First-principles data

compound	case	functional	remark	result
amorphous multicomponent oxide with In, Ga and Zn cations in a mole ratio of 2:3:1	O atom (bonded to 2 In, 1 Ga and 1 Zn; to 2 In and 1 Ga without the defect; 3.08 Å from the defect) at interstitial H (charge -1; as a hydroxyl; nearest metals Ga at 2.4 Å, Ga at 2.5 Å, In at 2.6 Å, Ga at 2.7 Å and In at 2.9 Å)	r²SCAN	such values missed their lab check; a learned potential made the glass; it may ionize in a larger cell; metals trap two of the electrons, and in HSE06 such forms are almost never as stable as charge +1	¹⁷O NMR quadrupolar coupling parameter C_Q 3.94 MHz; quadrupolar asymmetry parameter ηQ 0.11
amorphous InGaO_x (In/Ga = 1/2)	O atom (bonded to 1 In and 2 Ga at 1.83 to 2.12 Å) (the higher in coupling of 2 such), melt-quench model no. 8, without defects	r²SCAN	such values missed their lab check; a learned potential made the glass	¹⁷O NMR quadrupolar coupling parameter C_Q 6.24 MHz; quadrupolar asymmetry parameter ηQ 0.19
amorphous In-Zn oxide (In:Zn = 1:2)	O atom (bonded to 1 In and 3 Zn; 2.70 Å from the defect) at an O vacancy holding one H (charge -1; as H on metal; the missing O was bonded to 2 In and 2 Zn; nearest metals Zn at 1.9 Å, In at 2.1 Å, In at 2.3 Å, Zn at 2.7 Å and Zn at 3.2 Å)	HSE06 on r2SCAN geometries	such values missed their lab check; a learned potential made the glass; it may ionize in a larger cell; metals trap two of the electrons, and in HSE06 such forms are almost never as stable as charge +1	¹⁷O NMR quadrupolar coupling parameter C_Q -1.49 MHz
amorphous GaZnO_x (Ga/Zn = 1/5)	O atom (bonded to 1 Ga and 3 Zn; 2.97 Å from the defect) at an O vacancy (charge 0; the missing O was bonded to 1 Ga and 2 Zn; nearest metals Ga at 1.5 Å, Zn at 1.5 Å, Zn at 1.8 Å, Ga at 3.1 Å and Zn at 3.2 Å)	LAK on r2SCAN geometries	such values missed their lab check; a learned potential made the glass	¹⁷O NMR quadrupolar coupling parameter C_Q 2.80 MHz
Ga2O3 (amorphous)	O atom (bonded to 3 Ga at 1.84 to 2.04 Å), melt-quench model no. 5, without defects	r²SCAN	such values missed their lab check; a learned potential made the glass	¹⁷O NMR quadrupolar coupling parameter C_Q 5.64 MHz; quadrupolar asymmetry parameter ηQ 0.32
amorphous InZnO_x (In/Zn = 2/1)	O atom (bonded to 3 In and 1 Zn; 3.72 Å from the defect) at interstitial H (charge -1; as a hydroxyl; nearest metals In at 2.4 Å, In at 2.5 Å, Zn at 2.6 Å, In at 2.7 Å and In at 2.8 Å)	LAK on r2SCAN geometries	such values missed their lab check; a learned potential made the glass; it may ionize in a larger cell; metals trap two of the electrons, and in HSE06 such forms are almost never as stable as charge +1; includes a lasting rearrangement of the glass	¹⁷O NMR quadrupolar coupling parameter C_Q 2.54 MHz
amorphous multicomponent oxide with In, Ga and Zn cations in a mole ratio of 2:1:3	O atom (bonded to 1 Ga and 2 Zn; 2.90 Å from the defect) at interstitial H (charge -1; as a hydroxyl; nearest metals Ga at 2.3 Å, Zn at 2.6 Å, Ga at 2.6 Å, In at 2.8 Å and In at 2.8 Å)	HSE06 on r2SCAN geometries	such values missed their lab check; a learned potential made the glass; metals trap two of the electrons, and in HSE06 such forms are almost never as stable as charge +1; includes a lasting rearrangement of the glass	¹⁷O NMR quadrupolar coupling parameter C_Q 3.73 MHz
amorphous GaZnO_x (Ga/Zn = 1/2)	O atom (bonded to 3 Ga; 2.77 Å from the defect) at an O vacancy holding one H (charge +1; as H on metal; the missing O was bonded to 1 Ga and 3 Zn; nearest metals Ga at 1.8 Å, Zn at 2.3 Å, Zn at 2.4 Å, Zn at 2.5 Å and Zn at 3.6 Å)	r²SCAN	such values missed their lab check; a learned potential made the glass	¹⁷O NMR quadrupolar coupling parameter C_Q 5.83 MHz; quadrupolar asymmetry parameter ηQ 0.07
amorphous multicomponent oxide with In, Ga and Zn cations in a mole ratio of 3:1:2	O atom (neighbours Ga at 1.88 Å (which has 5 O), Zn at 2.07 Å (5 O), In at 2.08 Å (5 O), Zn at 2.27 Å (5 O); 3.16 Å from the defect) at an O vacancy (charge +2; the missing O was bonded to 3 In; nearest metals In at 2.5 Å, In at 2.6 Å, In at 3.0 Å, Zn at 3.2 Å and Zn at 3.4 Å)	r²SCAN	such values missed their lab check; a learned potential made the glass	¹⁷O NMR quadrupolar coupling parameter C_Q 3.48 MHz; quadrupolar asymmetry parameter ηQ 0.81
In2O3 (amorphous)	O atom (bonded to 4 In; 3.12 Å from the defect) at an O vacancy holding two H (charge 0; as two H on metals; the missing O was bonded to 4 In; nearest metals In at 2.1 Å, In at 2.2 Å, In at 2.4 Å, In at 2.9 Å and In at 3.9 Å)	LAK on r2SCAN geometries	such values missed their lab check; a learned potential made the glass	¹⁷O NMR quadrupolar coupling parameter C_Q 3.53 MHz
amorphous In-Ga-Zn oxide (In:Ga:Zn = 1:4:1)	O atom (bonded to 3 Ga; 1.62 Å from the defect) at interstitial H (charge -1; as a hydroxyl; nearest metals Zn at 2.4 Å, Ga at 2.4 Å, Ga at 2.4 Å, Ga at 2.5 Å and Ga at 2.7 Å)	LAK on r2SCAN geometries	such values missed their lab check; a learned potential made the glass; metals trap two of the electrons, and in HSE06 such forms are almost never as stable as charge +1; includes a lasting rearrangement of the glass	¹⁷O NMR quadrupolar coupling parameter C_Q 4.92 MHz
amorphous multicomponent oxide with In, Ga and Zn cations in a mole ratio of 3:2:1	O atom (bonded to 2 In and 1 Ga; 3.38 Å from the defect) at an O vacancy (charge 0; the missing O was bonded to 3 In; nearest metals In at 1.7 Å, In at 2.0 Å, In at 2.3 Å, Ga at 3.0 Å and Ga at 3.5 Å)	r²SCAN	such values missed their lab check; a learned potential made the glass	¹⁷O NMR quadrupolar coupling parameter C_Q 5.47 MHz; quadrupolar asymmetry parameter ηQ 0.35
amorphous InGaO_x (In/Ga = 3/1)	O atom (bonded to 3 In and 1 Ga; 3.74 Å from the defect) at interstitial H (charge -1; as H on metal; nearest metals Ga at 1.6 Å, Ga at 2.9 Å, In at 2.9 Å, In at 3.0 Å and Ga at 3.2 Å)	r²SCAN	such values missed their lab check; a learned potential made the glass; usually not the lowest form at this charge; the sign means little, as η is near 1	¹⁷O NMR quadrupolar coupling parameter C_Q 1.60 MHz; quadrupolar asymmetry parameter ηQ 0.99
amorphous multicomponent oxide with In, Ga and Zn cations in a mole ratio of 1:3:2	O atom (bonded to 2 Ga and 1 Zn at 1.85 to 1.93 Å), melt-quench model no. 8, without defects	r²SCAN	such values missed their lab check; a learned potential made the glass	¹⁷O NMR quadrupolar coupling parameter C_Q 4.79 MHz; quadrupolar asymmetry parameter ηQ 0.38
amorphous InGaO_x (In/Ga = 1/1)	O atom (bonded to 3 Ga at 1.83 to 2.00 Å), melt-quench model no. 5, without defects	HSE06 on r2SCAN geometries	such values missed their lab check; a learned potential made the glass	¹⁷O NMR quadrupolar coupling parameter C_Q 5.45 MHz
amorphous multicomponent oxide with In, Ga and Zn cations in a mole ratio of 3:1:1	O atom (bonded to 2 In and 1 Ga; 2.77 Å from the defect) at an O vacancy holding one H (charge +1; as H on metal; the missing O was bonded to 3 In and 1 Zn; nearest metals In at 2.1 Å, In at 2.2 Å, Zn at 2.2 Å, In at 2.4 Å and Ga at 2.9 Å)	HSE06 on r2SCAN geometries	such values missed their lab check; a learned potential made the glass	¹⁷O NMR quadrupolar coupling parameter C_Q 5.78 MHz
amorphous GaZnO_x (Ga/Zn = 2/1)	O atom (bonded to 1 Ga and 2 Zn at 1.82 to 1.94 Å), melt-quench model no. 3, without defects	r²SCAN	such values missed their lab check; a learned potential made the glass	¹⁷O NMR quadrupolar coupling parameter C_Q 4.14 MHz; quadrupolar asymmetry parameter ηQ 0.85
amorphous multicomponent oxide with In, Ga and Zn cations in a mole ratio of 5:1:6	O atom (bonded to 2 In and 2 Zn at 1.99 to 2.20 Å), melt-quench model no. 7, without defects	r²SCAN	such values missed their lab check; a learned potential made the glass	¹⁷O NMR quadrupolar coupling parameter C_Q 2.15 MHz; quadrupolar asymmetry parameter ηQ 0.42
amorphous GaZnO_x (Ga/Zn = 1/1)	O atom (bonded to 1 Ga and 2 Zn; 3.80 Å from the defect) at interstitial H (charge -1; as a hydroxyl; nearest metals Zn at 2.2 Å, Zn at 2.4 Å, Ga at 2.5 Å, Ga at 3.0 Å and Ga at 3.0 Å)	HSE06 on r2SCAN geometries	such values missed their lab check; a learned potential made the glass; metals trap two of the electrons; includes a lasting rearrangement of the glass	¹⁷O NMR quadrupolar coupling parameter C_Q 5.65 MHz
amorphous multicomponent oxide with In, Ga and Zn cations in a mole ratio of 10:1:1	O atom (bonded to 3 In; 3.32 Å from the defect) at an O vacancy (charge +2; the missing O was bonded to 2 In and 2 Zn; nearest metals Zn at 2.2 Å, In at 2.3 Å, In at 2.5 Å, Zn at 2.5 Å and In at 3.4 Å)	HSE06 on r2SCAN geometries	such values missed their lab check; a learned potential made the glass	¹⁷O NMR quadrupolar coupling parameter C_Q 4.84 MHz
amorphous multicomponent oxide with In, Ga and Zn cations in a mole ratio of 4:1:1	O atom (bonded to 4 In; 3.91 Å from the defect) at interstitial H (charge -1; as a hydroxyl; nearest metals In at 2.5 Å, In at 2.5 Å, Zn at 2.5 Å, In at 2.8 Å and In at 3.0 Å)	r²SCAN	such values missed their lab check; a learned potential made the glass; metals trap two of the electrons, and in HSE06 such forms are almost never as stable as charge +1; includes a lasting rearrangement of the glass	¹⁷O NMR quadrupolar coupling parameter C_Q 2.07 MHz; quadrupolar asymmetry parameter ηQ 0.44
amorphous In-Ga oxide (In:Ga = 2:1)	O atom (bonded to 2 In and 2 Ga; 2.85 Å from the defect) at an O vacancy holding two H (charge 0; as two H on metals; the missing O was bonded to 1 In and 2 Ga; nearest metals Ga at 1.9 Å, Ga at 2.0 Å, In at 2.5 Å, In at 3.1 Å and In at 3.3 Å)	LAK on r2SCAN geometries	such values missed their lab check; a learned potential made the glass	¹⁷O NMR quadrupolar coupling parameter C_Q -2.42 MHz
amorphous multicomponent oxide with In, Ga and Zn cations in a mole ratio of 4:2:3	O atom (bonded to 2 In and 1 Zn; 2.99 Å from the defect) at an O vacancy with one H 3.4 Å away (charge -1; as H on metal; the missing O was bonded to 1 In, 1 Ga and 2 Zn; the metals nearest to the vacant site are In at 1.4 Å, In at 2.1 Å, In at 2.1 Å, Zn at 3.0 Å and Ga at 3.4 Å)	HSE06 on r2SCAN geometries	such values missed their lab check; a learned potential made the glass; metals trap two of the electrons, and in HSE06 such forms are almost never as stable as charge +1	¹⁷O NMR quadrupolar coupling parameter C_Q 6.50 MHz
amorphous multicomponent oxide with In, Ga and Zn cations in a mole ratio of 2:1:2	O atom (bonded to 2 In, 1 Ga and 1 Zn; 3.13 Å from the defect) at an O vacancy with one H 2.2 Å away (charge -1; as H on metal; the missing O was bonded to 1 In and 3 Zn; the metals nearest to the vacant site are Zn at 1.5 Å, In at 1.9 Å, Zn at 2.4 Å, Zn at 2.5 Å and Zn at 3.7 Å)	r²SCAN	such values missed their lab check; a learned potential made the glass; metals trap two of the electrons, and in HSE06 such forms are almost never as stable as charge +1	¹⁷O NMR quadrupolar coupling parameter C_Q 1.68 MHz; quadrupolar asymmetry parameter ηQ 0.59